Simulation summary

Compound, System, Method, Remark, Cl 2p3/2 binding energy shift relative to Cl bonded to Mo in gas-phase MoOCl₄ [eV]
bare monoclinic HfO2(-111), "Cl atom (bonded to Mo, and to Hf of the surface; Cl-Mo 2.60 Å, Cl-surface Hf 2.65 Å) of intact adsorbed MoOCl4, coverage 0.76 per nm²", HSE06 ΔSCF on r²SCAN+rVV10 geometries, not checked against measurements, -2.03
clean anatase TiO₂(101) surface, "Cl atom (bonded to Mo, and to Ti of the surface; Cl-Mo 2.43 Å, Cl-surface Ti 2.65 Å) of intact adsorbed MoOCl4, coverage 0.86 × 10¹⁴ cm⁻²", HSE06 ΔSCF on r²SCAN+rVV10 geometries, "not checked against measurements; partly dissociated, with a bond stretched by over 18%; at best metastable, as a reacted form is lower", -1.64